optPBE-vdW gives neutral antisite tin on the zinc sublattice in Rh₂ZnSn₄ (R3̄m) (28-atom supercell) a density of states within about 0.4 eV of the Fermi energy of 0.430 states/eV per atom.

HISS predicts that V substituting for Ti in Ti2AlC MAX phase (P63/mmc) (1 in 16) has a density of states within about 0.4 eV of the Fermi energy of 0.259 states/eV per atom.

DFT (LDA) predicts that palladium replacing nickel in Fe₅Pt₃Ni₂ (P4/mmm) (25% Pd substitution) has a density of states within about 0.4 eV of the Fermi energy of 0.844 states/eV per atom, a spin polarization near E_F of -41.53 %, a net spin magnetisation per cell of 31.82 μ_B and a largest atomic spin magnetic moment of 2.743 μ_B.

HISS gives niobium replacing vanadium in VMo₄ (R3̄m) (1 out of 7) a density of states within about 0.4 eV of the Fermi energy of 0.370 states/eV per atom.

DFT-r2SCAN predicts that neutral antisite copper on the aluminum sublattice (next to 9 Al and 3 Cu) in TiCuAl₂ (P1) (36-atom supercell) has a density of states within about 0.4 eV of the Fermi energy of 0.634 states/eV per atom.

DFT-r2SCAN gives Nb₂Pt (C2/m) a density of states within about 0.4 eV of the Fermi energy of 0.737 states/eV per atom.

DFT-PBEsol gives zinc replacing copper (site 3 of 3) in Co₃Cu (P3m1) (16.7% Zn substitution) a density of states within about 0.4 eV of the Fermi energy of 0.923 states/eV per atom, a spin polarization near E_F of -54.31 %, a net spin magnetisation per cell of 28.05 μ_B and a largest atomic spin magnetic moment of 1.609 μ_B.

DFT-PBEsol predicts that nitrogen replacing oxygen in NaPt₃O₄ (Pm3̄n) (1 out of 16) has a density of states within about 0.4 eV of the Fermi energy of 0.293 states/eV per atom.

TM predicts that Mn₃CrAl₄B₄ (Cm) has a density of states within about 0.4 eV of the Fermi energy of 0.507 states/eV per atom.

DFT-PBEsol predicts that Be12Pd (I4/mmm) has a density of states within about 0.4 eV of the Fermi energy of 0.159 states/eV per atom.

DFT-r2SCAN gives a neutral Y vacancy in YCu4Ga (Cmmm) (36-atom cell) a density of states within about 0.4 eV of the Fermi energy of 0.465 states/eV per atom.

DFT-PBEsol gives Co5B2Si (Fmmm) a density of states within about 0.4 eV of the Fermi energy of 0.985 states/eV per atom, a spin polarization near E_F of -23.99 % and a largest atomic spin magnetic moment of 0.602 μ_B.

DFT-r2SCAN gives aluminum replacing silicon in TiRuSi (Pnma) (1 out of 8) a density of states within about 0.4 eV of the Fermi energy of 0.460 states/eV per atom.

HSE03 gives La₆BiSe₅ (C2/m) a density of states within about 0.4 eV of the Fermi energy of 0.473 states/eV per atom.

DFT-PBEsol predicts that RuPd₃Si₃Ge (Pm) has a density of states within about 0.4 eV of the Fermi energy of 0.288 states/eV per atom and an alloy formation enthalpy from the Pm parent compounds RuPd₃Ge₄ and RuPd₃Si₄ of 13.51 meV/atom.

MS0 predicts that UFe8Al4 (C2/m) (remark: doubtful) has a density of states within about 0.4 eV of the Fermi energy of 0.762 states/eV per atom, a spin polarization near E_F of -27.77 % and a largest atomic spin magnetic moment of 2.250 μ_B.